crystal; case; method; remark; result
a-GaZnO (Ga:Zn = 5:1); "Ga atom (neighbours O at 1.81, 1.85 and 1.95 Å; H at 1.55 Å; nearest metal Ga at 2.73 Å; 1.55 Å from the defect) at an O vacancy holding one H (charge +1; as H on metal; the missing O was bonded to 3 Ga; nearest metals Ga at 1.6 Å, Ga at 2.0 Å, Ga at 3.0 Å, Ga at 3.1 Å and Zn at 3.3 Å)"; LAK on r2SCAN geometries; "such values missed their lab check; a learned potential made the glass; includes a lasting rearrangement of the glass"; "quadrupole coupling C_Q of ⁷¹Ga 31.0 MHz; field-gradient asymmetry η 0.82"
a-GaZnO (Ga:Zn = 1:2); "Ga atom (bonded to 4 O; 3.81 Å from the defect) at an O vacancy holding one H (charge -1; as H on metal; the missing O was bonded to 1 Ga and 3 Zn; nearest metals Zn at 1.8 Å, Zn at 1.9 Å, Ga at 2.3 Å, Zn at 2.4 Å and Zn at 3.3 Å)"; HSE06 on r2SCAN geometries; "such values missed their lab check; a learned potential made the glass; metals trap two of the electrons, and in HSE06 such forms are almost never as stable as charge +1; includes a lasting rearrangement of the glass; the sign means little, as η is near 1"; quadrupole coupling C_Q of ⁷¹Ga -11.6 MHz
a-GaZnO (Ga:Zn = 2:1); Ga atom (bonded to 4 O at 1.79 to 1.87 Å) (the lower in coupling of 2 such), pristine structure from quench run 4; HSE06 on r2SCAN geometries; "such values missed their lab check; a learned potential made the glass"; quadrupole coupling C_Q of ⁷¹Ga 12.1 MHz
a-InGaO (In:Ga = 1:5); "Ga atom (bonded to 4 O; 3.85 Å from the defect) at an O vacancy holding two H (charge 0; as two H on metals; the missing O was bonded to 3 Ga; nearest metals Ga at 2.0 Å, Ga at 2.1 Å, Ga at 2.5 Å, Ga at 3.4 Å and In at 3.5 Å)"; HSE06 on r2SCAN geometries; "such values missed their lab check; a learned potential made the glass; the sign means little, as η is near 1"; quadrupole coupling C_Q of ⁷¹Ga -14.3 MHz
amorphous In-Ga-Zn-O (In:Ga:Zn = 2:3:1); "Ga atom (bonded to 4 O; to 5 O without the defect; 2.80 Å from the defect) at an O vacancy (charge 0; the missing O was bonded to 1 In and 2 Ga; nearest metals Ga at 1.6 Å, In at 1.7 Å, Ga at 2.8 Å, Ga at 3.2 Å and Ga at 3.6 Å)"; r2SCAN; "such values missed their lab check; a learned potential made the glass; includes a lasting rearrangement of the glass"; "quadrupole coupling C_Q of ⁷¹Ga -16.4 MHz; field-gradient asymmetry η 0.64"
a-GaZnO (Ga:Zn = 1:1); "Ga atom (with a share of the trapped electrons; neighbours O at 1.84 and 1.84 Å; H at 1.79 Å; nearest metal Ga at 2.31 Å; 1.44 Å from the defect) at an O vacancy holding one H (charge -1; as H on metal; the missing O was bonded to 2 Ga and 1 Zn; nearest metals Ga at 1.4 Å, Ga at 2.0 Å, Zn at 2.0 Å, Ga at 3.3 Å and Ga at 3.5 Å)"; LAK on r2SCAN geometries; "such values missed their lab check; a learned potential made the glass; metals trap two of the electrons; includes a lasting rearrangement of the glass; the sign means little, as η is near 1"; "quadrupole coupling C_Q of ⁷¹Ga 33.3 MHz; field-gradient asymmetry η 1"
a-InGaO (In:Ga = 1:2); "Ga atom (bonded to 4 O; 3.59 Å from the defect) at interstitial H (charge -1; as H on metal; nearest metals Ga at 1.6 Å, In at 2.5 Å, Ga at 2.7 Å, Ga at 2.8 Å and In at 3.5 Å)"; LAK on r2SCAN geometries; "such values missed their lab check; a learned potential made the glass; usually not the lowest form at this charge; includes a lasting rearrangement of the glass"; quadrupole coupling C_Q of ⁷¹Ga -15.5 MHz
amorphous In-Ga-Zn-O (In:Ga:Zn = 5:1:3); "Ga atom (bonded to 4 O; to 6 O without the defect; 3.17 Å from the defect) at interstitial H (charge -1; as H on metal; nearest metals Zn at 1.7 Å, Zn at 1.9 Å, In at 2.3 Å, Ga at 2.4 Å and Zn at 3.1 Å)"; LAK on r2SCAN geometries; "such values missed their lab check; a learned potential made the glass; usually not the lowest form at this charge"; quadrupole coupling C_Q of ⁷¹Ga 27.5 MHz
amorphous Ga₂O₃ (a-Ga₂O₃); "Ga atom (with a share of the trapped electrons; neighbours O at 1.87, 1.87 and 1.92 Å; nearest metal Ga at 2.33 Å; 2.49 Å from the defect) at interstitial H (charge -1; as a hydroxyl; nearest metals Ga at 2.5 Å, Ga at 2.5 Å, Ga at 2.8 Å, Ga at 2.9 Å and Ga at 3.1 Å)"; LAK on r2SCAN geometries; "such values missed their lab check; a learned potential made the glass; metals trap two of the electrons"; "quadrupole coupling C_Q of ⁷¹Ga -25.1 MHz; field-gradient asymmetry η 0.36"
amorphous In-Ga-Zn-O (In:Ga:Zn = 1:4:1); "Ga atom (bonded to 5 O; 3.44 Å from the defect) at an O vacancy (charge +2; the missing O was bonded to 1 In and 2 Ga; nearest metals Ga at 2.6 Å, In at 2.6 Å, Ga at 2.8 Å, Ga at 3.0 Å and Ga at 3.2 Å)"; HSE06 on r2SCAN geometries; "such values missed their lab check; a learned potential made the glass; the sign means little, as η is near 1"; quadrupole coupling C_Q of ⁷¹Ga -16.0 MHz
a-InGaO (In:Ga = 1:1); "Ga atom (bonded to 5 O; to 4 O without the defect; 3.51 Å from the defect) at an O vacancy (charge 0; the missing O was bonded to 1 In and 2 Ga; nearest metals In at 1.3 Å, Ga at 1.6 Å, In at 3.5 Å, Ga at 3.5 Å and Ga at 3.5 Å)"; r2SCAN; "such values missed their lab check; a learned potential made the glass; includes a lasting rearrangement of the glass"; "quadrupole coupling C_Q of ⁷¹Ga -19.9 MHz; field-gradient asymmetry η 0.64"
amorphous In-Ga-Zn oxide (In:Ga:Zn = 1:2:1); Ga atom (bonded to 4 O at 1.82 to 1.85 Å), defect-free, quenched sample 8; r2SCAN; "such values missed their lab check; a learned potential made the glass"; "quadrupole coupling C_Q of ⁷¹Ga 13.7 MHz; field-gradient asymmetry η 0.29"
amorphous In-Ga-Zn-O (In:Ga:Zn = 1:3:2); "Ga atom (bonded to 4 O; 3.44 Å from the defect) at an O vacancy holding two H (charge +2; as one H on metal and a hydroxyl; the missing O was bonded to 2 Ga and 2 Zn; nearest metals Zn at 1.5 Å, Ga at 1.9 Å, Zn at 2.2 Å, Ga at 2.3 Å and Ga at 3.3 Å)"; r2SCAN; "such values missed their lab check; a learned potential made the glass"; "quadrupole coupling C_Q of ⁷¹Ga -12.8 MHz; field-gradient asymmetry η 0.24"